{"compound": "C15 Co2Yb", "system": "+2% equibiaxial strain in (001)", "method": "DFT (PBEsol)", "mass density [g/cm3]": 11.08, "average nearest-neighbor distance [Å]": 2.600, "smallest first-neighbour distance of ytterbium [Å]": 2.857, "distance from Yb to its farthest first-shell neighbor [Å]": 3.049, "lattice strain Δd/d0 of the (001) planes [%]": -2.448}
{"compound": "KCsS", "space_group": "F-43m", "method": "PBEsol+D3", "electron effective mass [m0]": 0.34}
{"compound": "BeS", "space_group": "P42/mnm", "system": "-0.5% uniaxial strain along [001]", "method": "r2SCAN meta-GGA", "V/N [Å^3/atom]": 15.1}
{"compound": "PbPdYLi", "space_group": "F-43m", "method": "BEEF-vdW", "V/N [Å^3/atom]": 20.4}
{"compound": "CdHgS2", "space_group": "P3m1", "method": "HSE06 hybrid DFT", "calculated band-gap energy [eV]": 1.23}
{"compound": "Ag3Rb3Sb2", "space_group": "R-3m", "method": "r2SCAN+SOC", "V/N [Å^3/atom]": 33.9}
{"compound": "Zn2Y2Te", "space_group": "P-6m2", "method": "PET-OMat-S (machine-learned potential)", "Voigt–Reuss–Hill shear modulus [GPa]": 34.67, "E_VRH [GPa]": 87.15, "second-order elastic constant C11 [GPa]": 109.8, "second-order elastic constant C12 [GPa]": 35.14, "second-order elastic constant C13 [GPa]": 43.32, "second-order elastic constant C33 [GPa]": 78.58}
{"compound": "AlInPAs", "space_group": "Pmm2", "system": "+1.5% uniaxial deformation along [001], cell otherwise fixed", "method": "PET-MAD-S 1.6 (machine-learned potential)", "remark": "without LO-TO splitting", "ω_max(Γ) [cm^-1]": 413}
{"compound": "V2PdCu", "space_group": "P4/mmm", "method": "MACE-MPA-0 (machine-learned potential)", "remark": "without LO-TO splitting", "ω_max(Γ) [cm^-1]": 218}
{"compound": "YSr2", "space_group": "R-3m", "method": "DFT-LDA", "density of states within about 0.2 eV of the Fermi energy [states/eV per atom]": 2.108, "mean magnitude of the group velocity on the Fermi surface [10⁵ m/s]": 1.502}
{"compound": "TiNi3In2", "space_group": "P4/mmm", "method": "DFT (PBEsol)", "second-order elastic constant C33 [GPa]": 205.9, "second-order elastic constant C44 [GPa]": 67.84, "direction-averaged Drude plasma frequency [eV]": 4.113, "unscreened plasma energy in the basal plane [eV]": 4.815, "intraband plasma frequency ωp (E ∥ c) [eV]": 2.093, "direction-averaged resistivity scaling figure of merit (ρ0λ) [10⁻¹⁶ Ω m²]": 15.27}
{"compound": "AgPS", "space_group": "Pnma", "method": "PET-OMat-S (machine-learned potential)", "heat of formation [eV per atom]": -0.12}
{"compound": "EuC2", "space_group": "I4/mmm", "method": "HSE06 hybrid DFT", "lowest q = 0 optical phonon frequency ν_opt (minus sign if imaginary) [cm^-1]": 182.6}
{"compound": "In6Hf4ZnMg", "space_group": "C2/m", "method": "DFT-LDA", "density of states within about 0.4 eV of the Fermi energy [states/eV per atom]": 0.401}
{"compound": "ZnMgGe2As4", "space_group": "I-4", "method": "r2SCAN-L", "reciprocal of the direction-averaged inverse hole effective mass [m0]": 0.121, "energy of mixing ΔE_mix (reference states: MgGeAs2 and ZnGeAs2, both in space group I-42d) [meV/atom]": 9.165}
{"compound": "AuSr2Sb", "space_group": "Fm-3m", "method": "r2SCAN meta-GGA", "unit cell dimension a [Å]": 7.890, "mass density [g/cm3]": 6.680, "average nearest-neighbor distance [Å]": 3.416}
{"compound": "Al2AsSb", "space_group": "Pmn21", "method": "DFT (PBEsol)", "V/N [Å^3/atom]": 25.8}
{"compound": "Al5P2As2Sb", "space_group": "R3m", "method": "optB88-vdW", "remark": "without LO-TO splitting", "ω_max(Γ) [cm^-1]": 440}
{"compound": "Ru5PdTa2Si4", "space_group": "I4/mmm", "method": "PET-MAD-S 1.6 (machine-learned potential)", "isotropic aggregate VS [km s⁻¹]": 2.737, "Debye temperature from elastic constants [K]": 382.2}
{"compound": "Ag2In2Se3S", "space_group": "Pm", "method": "DFT-LDA", "remark": "doubtful: it includes the strain energy of another functional's geometry", "heat of formation [eV per atom]": -0.31}
{"compound": "Al4NP2Bi", "space_group": "P-4m2", "method": "r2SCAN meta-GGA", "remark": "without LO-TO splitting", "ω_max(Γ) [cm^-1]": 491}
{"compound": "B2PAs", "space_group": "I-42d", "system": "+1.6% equibiaxial strain in (100)", "method": "DFT (PBEsol)", "lattice constant c [Å]": 9.433, "mass density [g/cm3]": 4.120, "average nearest-neighbor distance [Å]": 2.003, "smallest first-neighbour distance of arsenic [Å]": 2.082, "distance from As to its farthest first-shell neighbor [Å]": 2.083, "lattice strain Δd/d0 of the (100) planes [%]": -0.799}
{"compound": "MnCaS2O8", "space_group": "C2/m", "method": "DFT (PBEsol)", "largest local spin magnetic moment μ_spin [μB]": 4.272}
{"compound": "Ba4Cu3Au", "space_group": "P-6m2", "method": "PET-OMAD-S (machine-learned potential)", "V/N [Å^3/atom]": 36.4}